DFT results

## 2H-AlN, Al-site Ca paired with a H interstitial
HSE06 hybrid DFT results
μ_spin(q = +1): 1 μB
μ_spin(q = 0): 0 μB
μ_spin(q = -2): 0 μB